DFT results

According to r²SCAN, the (110) surface of zinc-blende InP [F-43m] has a surface energy of 0.7 J/m². When it is measured, the surface energy is 0.86 J/m² ((110) face, fracture surface energy).
According to r2SCAN+rVV10, the (032) face of Li2HgSnSe4 [Pc] has a surface energy of 0.4 J/m².
According to r²SCAN, the (21-30) surface of Zr6ZnTe2 [P-62m] has a surface energy of 1.5 J/m².
At the r²SCAN level, the (105) face of TaP [I4_1md] shows a surface energy of 2.6 J/m².
According to r²SCAN, the (114) face of SrCu9Si4 [I4/mcm] has a surface energy of 1.4 J/m².
At the RPBE level, the (01-15) surface of In6Sn7 [R-3m] shows a surface energy of 0.2 J/m².
At the r2SCAN+rVV10 level, the (130) face of Ti3SiN [Cmcm] shows a surface energy of 2.1 J/m².
According to r²SCAN, the (31-1) face of Zn16Si16Sb31N [C2] (remark: may be polar) has a surface energy of 0.6 J/m².
According to r2SCAN+rVV10, the (131) face of α-Ga has a surface energy of 1.0 J/m². Experimentally, Ga (Cmce) has a mean surface energy of 0.77 J/m² (293 K).
At the r²SCAN level, the (211) surface of Ta4GaB [P4/mcc] shows a surface energy of 3.0 J/m².
At the r2SCAN+rVV10 level, the (102) face of AgHg2AlTe4 [I-42m] shows a surface energy of 0.4 J/m².
At the r²SCAN level, the (0001) face of Li3GdSb2 [P-3m1] shows a surface energy of 0.5 J/m².
According to r²SCAN, the (1-10) face of Y8Sc7GaO24 [P-1] has a surface energy of 1.4 J/m².
At the RPBE level, the (100) face of L12 Cu3Au [Pm-3m] shows a surface energy of 1.1 J/m².
At the r²SCAN level, the (10-11) face of SrNi2Al9 [P6/mmm] (without spin polarization) shows a surface energy of 1.1 J/m².
At the r2SCAN+rVV10 level, the (10-14) face of CsSbTe2 [R-3m] shows a surface energy of 0.2 J/m².